We ran r²SCAN0 on MgCdHg2S4 [I-42m] and found that its theoretical band-gap energy is 2.6 eV. We ran HSE on the (001) surface of AlNbO4 [P2/c] (9.7 Å film) and found that its theoretical band-gap energy is 4.3 eV. When the (10-10) surface plane of GeNi3Si2Ti3 [P-62m, #189] (21.0 Å film) is calculated with HSE, the theoretical band-gap energy is 0.0 eV. When the (100) surface plane of PtAu intermetallic [Cmmm, #65] (9.7 Å film) is calculated with HSE, the theoretical band-gap energy is 0.0 eV. Measurements on bulk Au0.5Pt0.5 (alloy) find a band gap of 0 eV (metallic, no gap). We ran GGA-PBEsol on a (010) slab of ordered Hg0.75Zn0.25S (about 8 Å thick (on the ordered crystal's own axes)) and found that its theoretical band-gap energy is 1.0 eV. We ran optB86b-vdW on the platinum nickel fluoride PtNiF2 [R-3m, #166] and found that its theoretical band-gap energy is 0.0 eV. When a (11-20) film of Y2PtAs2 (about 8 Å thick (on the ordered crystal's own axes), with Pd for the outermost Pt) is calculated with HISS, the theoretical band-gap energy is 0.6 eV. We ran HSE on the strontium manganese fluoride SrMn2F6 [C2/m, #12] (remark: not the ground state) and found that its theoretical band-gap energy is 4.5 eV.